Computed values

When Y2Sc3N5 (C2/m) is calculated with MACE-MPA-0+D3(BJ) (machine-learned potential), the compression modulus is 190 GPa.
We ran PBEsol on SbO2 (P42/mnm) and found that its density is 6.306 g/cm3, its mean NN distance is 2.126 Å, its unit-cell parameter a is 4.922 Å, its lattice parameter c is 3.343 Å and its min. NN distance for Sb is 2.126 Å. Experiment gives SbO2 (cervantite, Pna21) a density of 6.64 g/cm³.
When LaBiAl2O6 (R32) is calculated with WC, the electron effective mass is 0.32 m_0.
We ran LDA on Si3Ge2Sn (P3m1) and found that its compression modulus is 73 GPa.